Calculated properties

Q: What does DFT (r2SCAN) give for the Al–C complex (Al_Si–C_i) in 4H-carborundum (4H structure, charge state -1, at the silicon site coordinated by 4 C at 1.88 to 1.89 Å and the carbon site coordinated by 4 Si at 1.88 to 1.90 Å) (remark: such values missed their lab check)?
A: The ΔEB(C 1s) w.r.t. perfect bulk (initial-state approx., 1 atom, 1.1 Å from defect center) is -0.40 eV, the ΔEB(C 1s) w.r.t. perfect bulk (initial-state approx., 1 atom, 1.4 Å from defect center) is -0.36 eV, the ΔEB(C 1s) w.r.t. perfect bulk (initial-state approx., 1 atom, 2.2 Å from defect center) is -0.86 eV, the ΔEB(C 1s) w.r.t. perfect bulk (initial-state approx., 1 atom, 2.5 Å from defect center) is -0.80 eV, the ΔEB(C 1s) w.r.t. perfect bulk (initial-state approx., 1 atom, 2.6 Å from defect center) is -0.88 eV and the ΔEB(C 1s) w.r.t. perfect bulk (initial-state approx., 1 atom, 2.9 Å from defect center) is -0.57 eV.